crystal & system & method & remark & result \\
\hline
O-vacancy defect near the interface of an amorphous ZrO$_{2}$ film on amorphous Al$_{2}$O$_{3}$ & 4.2 Å deep in the a-ZrO$_{2}$ layer measured from interface 1, bonded to 3 Zr & DFT-HSE06 & one site in one model; the glass itself may hold the carrier; this method missed its lab check & (+1/0) charge transition level above the VBM of amorphous ZrO$_{2}$ 4.31 eV; (+1/0) charge transition level below the CBM of amorphous ZrO$_{2}$ 0.75 eV; (+1/0) charge transition level above the VBM of amorphous Al$_{2}$O$_{3}$ 4.34 eV; (+1/0) charge transition level below the CBM of amorphous Al$_{2}$O$_{3}$ 1.10 eV; (0/-1) charge transition level above the VBM of amorphous ZrO$_{2}$ 4.72 eV; (0/-1) charge transition level below the CBM of amorphous ZrO$_{2}$ 0.34 eV \\
an O vacancy near the interface of amorphous ZrO2 on amorphous SiO2 & 3.1 Å into the amorphous SiO2 from interface 1, at a site bonded to 2 Si & TASK & one site in one model; a metastable level in HSE06; the same calculation in HSE06 missed its lab check & (+2/+1) charge transition level above the VBM of amorphous ZrO$_{2}$ 2.53 eV; (+1/0) charge transition level above the VBM of amorphous ZrO$_{2}$ 2.48 eV \\